DFT results

Crystal & System & Theory & Remark & Adsorption energy relative to that on the clean surface (positive = destabilized) [eV] \\
\hline
adsorbed CH3CHOH on the iridium (111) surface already bearing 1.9 methylcyclopentadienyl groups per square nanometer & 1.61 nm² surface supercell & optB88-vdW//rev-vdW-DF2 & the same calculation in rev-vdW-DF2 missed its lab check on clean surfaces; the clean surface's cell may differ in width & 0.09 \\
Mo((CH3)3CN)2Cl2 adsorbed on Mo(110) precovered with 9.1 CO per nm² & 1.75 nm² cell & RPBE//rev-vdW-DF2 & the same calculation in rev-vdW-DF2 missed its lab check on clean surfaces; the surface itself rearranges; the layer rearranges into a higher form than its reference, and a lower one may exist; it may split as it lands; a ligand has nearly left the adsorbed molecule; an adsorbed state may be short-lived & 5.15 \\
I-precovered Rh(111) (3.8 I per nm²) with adsorbed Rh(CH2CHCH2)2 & 1.57 nm² surface supercell & optB88-vdW//rev-vdW-DF2 & the same calculation in rev-vdW-DF2 missed its lab check on clean surfaces; the clean surface was searched harder than the layer; the clean surface's cell may differ in width & 0.58 \\
RuCl4* on CH3-precovered Ru(0001), 5.9 CH3 nm⁻² & 1.02 nm² surface supercell & RPBE//rev-vdW-DF2 & the same calculation in rev-vdW-DF2 missed its lab check on clean surfaces; it may split as it lands & 2.00 \\